First-principles data

Calculations on an extra Ag atom in amorphous Zn2SiO4 (charge -1, Fermi level at mid-gap, mean over cells' lowest sites) with HSE06 on r²SCAN geometries (remark: not checked against measurements; a learned potential made the glass) yield an E_sol (ref. free Ag atom) of 1.02 eV.
Calculations on interstitial B in amorphous Ru72B28 (inserted into the largest voids, then relaxed, average over sites) with PBEsol on r²SCAN geometries (remark: not checked against measurements; a learned potential made the glass) yield an E_sol (ref. bulk B) of -0.81 eV and a saddle-point energy of the lowest-barrier hop relative to bulk B of 0.31 eV.
With RPBE on r²SCAN geometries, we obtain for an iridium-for-molybdenum substitution in MoN (space group No. 62) (remark: not checked against measurements; the perfect host can distort, which makes this less sure) an Ir impurity formation energy, referenced to bulk Ir and bulk Mo of 3.19 eV.
With RPBE on r²SCAN geometries, we obtain for Rh on C's site in TiC (space group Fm-3m) (remark: not checked against measurements) a dissolution energy of Rh with bulk Rh and diamond as reference states of 4.76 eV.
With RPBE on rescaled r²SCAN geometries, we obtain for a sulfur interstitial defect in IrSi (space group No. 62) (lowest-energy site, S coordinated by 1 Si and 3 Ir, host Si pushed off lattice sites, S from H2S with H2 released) (remark: not checked against measurements) an energy of solution ΔE_sol (ZPE not included) of 3.20 eV and a solution energy including r2SCAN zero-point energy of 3.15 eV.
With DFT (r2SCAN), we obtain for a gallium-for-aluminum substitution in OsAl (space group No. 221) (remark: not checked against measurements) a Ga impurity formation energy, referenced to bulk Ga and bulk Al of 0.99 eV.
With PBEsol on r²SCAN geometries, we obtain for an extra Pt atom in hydrogenated amorphous silicon nitride (SiN:H) with 20% H (charge -1, Fermi level at mid-gap, mean over cells' lowest sites) (remark: not checked against measurements; the glass is a bond-switching model; the glass settled further in some cells; charge or spin leaves the guest in some cells) an E_sol (ref. bulk Pt) of 1.30 eV and an E_sol (ref. free Pt atom) of -5.12 eV.
With RPBE on r²SCAN geometries, we obtain for a palladium-for-aluminum substitution in RhAl (space group No. 221) (chemical potentials bounded by the elemental phases or spontaneous vacancy formation, competing compounds not considered) (remark: not checked against measurements; may not be converged with the cell's size) a defect formation energy of dissolved Pd, Rh-rich chemical potentials, bulk Pd reference of -0.13 eV and a defect formation energy of dissolved Pd, Al-rich chemical potentials, bulk Pd reference of 1.45 eV.
With r²SCAN+rVV10 on rescaled r²SCAN geometries, we obtain for a sulfur interstitial defect in NbAl3 (space group No. 139) (lowest-energy site, S coordinated by 3 Al and 2 Nb, S from H2S with H2 as by-product) (remark: not checked against measurements) an energy of solution ΔE_sol (ZPE not included) of 3.92 eV and a solution energy including r2SCAN zero-point energy of 3.87 eV.
Calculations on a germanium-for-nitrogen substitution in NbN (space group No. 187) (chemical potentials bounded by the elemental phases or spontaneous vacancy formation, competing compounds not considered) with DFT (r2SCAN) (remark: not checked against measurements) yield a defect formation energy of dissolved Ge, Nb-rich chemical potentials, bulk Ge reference of 3.96 eV and a defect formation energy of dissolved Ge, N-rich chemical potentials, bulk Ge reference of 6.62 eV.